DFT results

* TaBr* dissociation to Ta* + Br* on Al-precovered (6.5 nm⁻²) Al-terminated Al$_{3}$Ta(110), A = 1.4 nm²: optB88-vdW//rev-vdW-DF2 (remark: the same calculation in rev-vdW-DF2 missed its lab check on clean surfaces' barriers; an adsorbed state may be short-lived; the barrier may be too high, as the path starts above the reactants' lowest state; the surface itself rearranges) E$_{a}$ of the reverse step, with the products adsorbed apart as the reference 0.22 eV
* reaction H2* → 2 H* on Ru/Si-terminated CsCl-type RuSi(110) precovered with 8.2 Cl per nm², A = 0.97 nm²: optB88-vdW//rev-vdW-DF2 (remark: the same calculation in rev-vdW-DF2 missed its lab check on clean surfaces' barriers; the surface itself rearranges; the layer rearranges into a lower form than its reference; the layer has a lower arrangement that the search missed; the search may have missed a lower arrangement of the layer) E$_{a}$ of the reverse step, with the products adsorbed apart as the reference 0.32 eV
* reaction Si$_{3}$H$_{8}$* → SiH$_{3}$SiH$_{2}$* + SiH$_{3}$* on Ni/Si-terminated NiSi(111) precovered with 8.6 CO per nm², A = 1.16 nm²: RPBE//rev-vdW-DF2 (remark: the surface itself rearranges; the layer rearranges into a higher form than its reference, and a lower one may exist; the barrier may be too high, as the path starts above the reactants' lowest state) E$_{a}$ of the reverse step, with the products adsorbed apart as the reference 3.46 eV
* Ir(111) surface reaction Ir(cyclo[CCH$_{2}$CH$_{2}$CHCHCH$_{2}$CH$_{2}$CH])* → Ir* + cyclo[CCH$_{2}$CH$_{2}$CHCHCH$_{2}$CH$_{2}$CH]* in the presence of 3.9 N per nm², A = 1.03 nm²: rev-vdW-DF2 (remark: this method missed its lab check on clean surfaces' barriers; the layer rearranges into a higher form than its reference, and a lower one may exist; a lower path may have been missed; DFT didn't follow the whole path; the saddle is mainly another motion than the bond's breaking) E$_{a}$ of the reverse step, with the products adsorbed apart as the reference 1.47 eV
* surface reaction Si$_{3}$H$_{8}$(a) → SiH$_{3}$SiH$_{2}$(a) + SiH$_{3}$(a) on Si-terminated Mo$_{3}$Si(110) with F preadsorbed at 14.8 atoms nm⁻², A = 1.35 nm²: RPBE//rev-vdW-DF2 (remark: the surface itself rearranges; the layer rearranges into a higher form than its reference, and a lower one may exist; the layer rearranges into a lower form than its reference; the layer has a lower arrangement that the search missed; counts from the reactant's rearranged layer; the top may be too high, as its layer is in a higher form than the reactant's; may include a further rebuilding of the surface; the barrier may be too low, as DFT didn't follow the whole path; an earlier saddle may be higher) E$_{a}$ of the reverse step, with the products adsorbed apart as the reference 3.19 eV
* reaction Si2H6* → 2 SiH3* on Co/Si-terminated CoSi(100) precovered with 3.2 Me-amd per nm², 1.56 nm² cell, Me-amd: N,N'-dimethylacetamidinate: optB88-vdW//rev-vdW-DF2 (remark: the same calculation in rev-vdW-DF2 missed its lab check on clean surfaces' barriers; the layer has a lower arrangement that the search missed; the saddle has no imaginary mode on a rigid slab) E$_{a}$ of the reverse step, with the products adsorbed apart as the reference 1.22 eV, transition-state level on the energy profile, with the gas-phase reactant as zero -0.51 eV
* dissociation of adsorbed SiH$_{4}$ into adsorbed SiH$_{3}$ and H on F-precovered Ru(0001) (11.8 F atoms per nm²), A = 1.02 nm²: optB88-vdW//rev-vdW-DF2 (remark: the same calculation in rev-vdW-DF2 missed its lab check on clean surfaces' barriers; an adsorbed state may be short-lived; the barrier may be too high, as the path starts above the reactants' lowest state; the layer rearranges into a higher form than its reference, and a lower one may exist; a lower path, on which other bonds change too, may exist; the barrier may be too low, as DFT didn't follow the whole path) E$_{a}$ of the reverse step, with the products adsorbed apart as the reference 0.87 eV
* elementary step Si$_{3}$H$_{8}$* → SiH$_{3}$SiHSiH$_{3}$* + H* on TaSi$_{2}$(10$\bar{1}$2) (Si termination) with N(CH$_{3}$)$_{2}$ pre-adsorbed at 3.9 per nm², A = 1.53 nm²: optB88-vdW//rev-vdW-DF2 (remark: the same calculation in rev-vdW-DF2 missed its lab check on clean surfaces' barriers; the surface itself rearranges; the layer rearranges into a higher form than its reference, and a lower one may exist; an adsorbed state may be short-lived; the saddle has no imaginary mode on a rigid slab; the saddle is mainly another motion than the bond's breaking) E$_{a}$ of the reverse step, with the products adsorbed apart as the reference 1.43 eV
* C$_{2}$H$_{2}$* dissociation to CHC* and H* on the Al/Rh-terminated RhAl(110) surface at a preadsorbed Al coverage of 15.8 nm⁻², A = 1.01 nm²: RPBE//rev-vdW-DF2 (remark: the surface itself rearranges; an adsorbed state may be short-lived) E$_{a}$ of the reverse step, with the products adsorbed apart as the reference 0.91 eV
* CuI* → Cu* + I* on θ-CuAl$_{2}$(001) terminated by Al, Cu-precovered at 21.9 per nm², A = 1.46 nm²: rev-vdW-DF2 (remark: this method missed its lab check on clean surfaces' barriers; the surface itself rearranges; the layer rearranges into a lower form than its reference; the layer has a lower arrangement that the search missed; the barrier may be far too high, as the path may not begin at the reactant's lowest pose; counts from the reactant's rearranged layer; the top may be too high, as its layer is in a higher form than the reactant's; the layer is metastable; the products may have a lower form, or attract; the top lies below the separated reactants or products) E$_{a}$ of the reverse step, with the products adsorbed apart as the reference -0.30 eV
* SiH$_{2}$Cl$_{2}$* scission to SiHCl$_{2}$* + H* on Si-terminated IrSi (011) (axis convention b < a < c) precovered by 19.1 Ir nm⁻², A = 1.57 nm²: RPBE//rev-vdW-DF2 (remark: an adsorbed state may be short-lived; the saddle is mainly another motion than the bond's breaking) E$_{a}$ of the reverse step, with the products adsorbed apart as the reference 2.04 eV
* reaction SiH3Cl* → SiH3* + Cl* on Si-terminated PtSi(011) (axes b < a < c) precovered with 6.3 Cl per nm², A = 1.58 nm²: RPBE//rev-vdW-DF2 (remark: the layer rearranges into a higher form than its reference, and a lower one may exist; the surface itself rearranges) E$_{a}$ of the reverse step, with the products adsorbed apart as the reference 1.47 eV